B1 magnesia, Mg vacancy complexed with substitutional N on the O site, charge -2, spin 1/2, about C4v symmetry, nucleus: Mg with 5 O at 2.05 to 2.18 Å and 1 N at 2.09 Å, 2.09 Å from the atom with the most spin, mean of 4 alike by r²SCAN on HSE06 geometries (remark: the isotropic part lacks core polarization) -> ²⁵Mg isotropic hyperfine coupling constant 4.05 MHz, anisotropic ²⁵Mg hyperfine coupling constant b (A∥ = a + 2b) -0.19 MHz